Simulation summary

Formula, Symmetry, Case, Functional, Remark, Defect formation energy [eV]
orthorhombic Ca6Zn5Sn, Immm, "neutral C interstitial defect, 24-site supercell, all Δμ = 0 relative to the elemental phases", BEEF-vdW, doubtful: it includes the strain energy of another functional's geometry, 1.20
BaTi4S8, R-3m, "neutral Ba interstitial, 26-atom cell, from the pure elements", DFT-PBEsol, -, -2.53
tetragonal Ti12ZnGa3, P4/mmm, "neutral Ti vacancy (site 2 of 5), 32-site supercell, all Δμ = 0 relative to the elemental phases", DFT (r2SCAN), -, 1.77
trigonal LuPdAs, P31m, "neutral interstitial Pd, 27-site supercell, all Δμ = 0 relative to the elemental phases", DFT-PBEsol, -, 2.73
tetragonal VCo5Zn2, I4/mmm, "neutral Zn vacancy, 32-site supercell, all Δμ = 0 relative to the elemental phases", DFT-PBEsol, -, 2.09
CaMg4Ag2, P42/mnm, "neutral N interstitial, 28-atom cell, from the pure elements", SevenNet-l3i5 (machine-learned potential), -, -0.27
orthorhombic ZrPdSb, Pnma, "neutral Zr-on-Pd antisite defect, 24-site supercell, all Δμ = 0 relative to the elemental phases", hybrid DFT (HSE06), doubtful: it includes the strain energy of another functional's geometry, 1.48
trigonal InGa2AlSe4, P3m1, "neutral Ga-on-In antisite defect (next to 1 Ga and 3 Se), 48-site supercell, all Δμ = 0 relative to the elemental phases", PET-OMat-S+D3(BJ) (machine-learned potential), -, -0.30
monoclinic Sc5SiS5, C2/m, "neutral S-on-Si antisite defect, 44-site supercell, all Δμ = 0 relative to the elemental phases", DFT-PBEsol, -, -2.83
triclinic Ga4Al2AsSb5, P1, "neutral Ga vacancy (site 2 of 4), 36-site supercell, all Δμ = 0 relative to the elemental phases", hybrid DFT (HSE06), doubtful: it includes the strain energy of another functional's geometry, 3.36
cubic Nb6NiAu, Pm-3, "neutral Nb vacancy, 32-site supercell, all Δμ = 0 relative to the elemental phases", DFT-PBEsol, -, 2.29
rhombohedral Sr2CaAl9, R-3m, "neutral Al vacancy (site 1 of 3), 48-site supercell, all Δμ = 0 relative to the elemental phases", BLYP, doubtful: it includes the strain energy of another functional's geometry, 0.67